DFT results

Crystal	Case	Method	Remark	Quadrupole coupling C_Q of ¹⁷O [MHz]
amorphous InGaZnO4	O atom (bonded to 1 In and 2 Ga; 3.43 Å from the defect) at interstitial H (charge +1; as a hydroxyl; nearest metals Ga at 2.5 Å, Zn at 2.5 Å, Zn at 2.7 Å, Ga at 2.8 Å and Ga at 3.0 Å)	LAK on r2SCAN geometries	such values missed their lab check; a learned potential made the glass; includes a lasting rearrangement of the glass	5.38